- KGaSe2 in C2/c: DFT (LDA) (remark: doubtful: it includes the strain energy of another functional's geometry) heat of formation -0.9 eV per atom
- Ti5P3 in P63/mcm, neutral Ti-on-P antisite, 32-atom cell: DFT-r2SCAN electronic DOS in a window of about ±0.4 eV centered on the Fermi energy 0.774 states/eV per atom
- AuAgIn in I4mm, neutral In vacancy, 27-atom cell: DFT-PBEsol electronic DOS in a window of about ±0.4 eV centered on the Fermi energy 0.319 states/eV per atom
- HgZnSe2 in Pmn21, neutral interstitial F atom, 32-atom host supercell: DFT-PBEsol calculated energy separation between the highest filled and lowest empty states 0.000 eV
- Pb2GeBr6 in P-31m, sheet, 2 layers: r2SCAN+rVV10 cleavage energy 0.2 J/m^2
- SrPdAl3, thin (100)-oriented layer, thickness ≈ 13 Å, Mg substituted for the outermost Al: DFT-PBEsol avg. NN distance rNN 2.645 Å, thickness d from the bottommost to the topmost atom 11.89 Å, substituent–host NN distance in the slab 2.539 Å
- CuSnBi in F-43m: DFT-r2SCAN lattice parameter a 6.627 Å
- RuIr2Co in I4/mmm: DFT-PBEsol lattice parameter a 3.725 Å, unit-cell parameter c 7.463 Å, crystallographic density Dx 17.46 g/cc, avg. NN distance rNN 2.634 Å, minimum distance between any two atoms 2.634 Å
- Pt3In in I4/mmm, (100)-oriented surface, film 8.1 angstroms in thickness: DFT (LDA) E_vac − EF 5.2 eV
- Co3Ag2Al3 in C2, neutral Al-on-Ag antisite (next to 2 Ag, 6 Al and 4 Co), 32-atom host supercell: DFT-PBEsol electronic DOS in a window of about ±0.4 eV centered on the Fermi energy 0.904 states/eV per atom, spin polarisation in the vicinity of the Fermi level -49.91 %, net spin magnetisation per cell 10.24 Bohr magnetons, largest local magnetic moment (spin contribution) 1.190 Bohr magnetons
- A15 Nb3Pt, Pt-site Ni, 1 of 8 replaced: PET-OMat-S (machine-learned potential) substitutional energy 1.5 eV
- K2NaNbSe4 in I-42m, (100) surface, 4.0 Å film: DFT-PBEsol calculated minimum direct energy gap 1.952 eV
- ZrCr6Ge6 in P6/mmm, neutral interstitial C atom, relative to the pure elements, supercell of 39 atoms: DFT (LDA) (remark: doubtful: it includes the strain energy of another functional's geometry) ΔEf 2.0 eV
- Ta5Ru6Ni in Immm, neutral Ni-on-Ru antisite (next to 1 Ni, 5 Ru and 7 Ta), 24-atom cell, from the pure elements: SOGGA (remark: doubtful: it includes the strain energy of another functional's geometry) ΔEf 0.6 eV
- SrSbO2Cl in P21/m, (010)-oriented surface, film 4.2 angstroms in thickness: DFT-r2SCAN electron affinity (EA) 2.8 eV
- VW in P4/nmm: DFT-HSE06 electronic DOS in a window of about ±0.2 eV centered on the Fermi energy 0.751 states/eV per atom, avg. Fermi velocity vF 5.798 10⁵ m/s
- Mg2LaNi9 in R-3m, neutral Ni monovacancy (site 1 of 3), 36-atom host supercell: DFT-HSE06 electronic DOS in a window of about ±0.4 eV centered on the Fermi energy 0.277 states/eV per atom, spin polarisation in the vicinity of the Fermi level -5.00 %, net spin magnetisation per cell 10.88 Bohr magnetons, largest local magnetic moment (spin contribution) 0.769 Bohr magnetons
- Co3PdNi2 in P3m1, (11-20)-oriented surface, film 7.6 angstroms in thickness: MACE-MPA-0 (machine-learned potential) γ_surf 2.1 J/m^2
- CsCl-type IrAl: DFT-PBEsol electronic DOS in a window of about ±0.4 eV centered on the Fermi energy 0.371 states/eV per atom
- Hf3Se in I-4, (100)-oriented surface, film 10.8 angstroms in thickness: DFT-HSE06 (remark: doubtful: it includes the strain energy of another functional's geometry) γ_surf 1.9 J/m^2
- AgCu9 in Cmmm: DFT-PBEsol atomic volume 12 Å3/atom
- Ta2WGe3Si3 in C2: PET-MAD-S 1.6 (machine-learned potential) atomic volume 15 Å3/atom
- Cd8Se7Te in Pm, neutral Se monovacancy (site 2 of 5), 32-atom host supercell: DFT-HSE06 calculated largest eigenvalue gap in the neighborhood of the Fermi level 2.041 eV, calculated energy separation between the highest filled and lowest empty states 2.041 eV
- Pd5Au2Cu in Pbam, Li substituting for Pd (site 3 of 3), 1 in 20: DFT-HSE06 electronic DOS in a window of about ±0.4 eV centered on the Fermi energy 0.527 states/eV per atom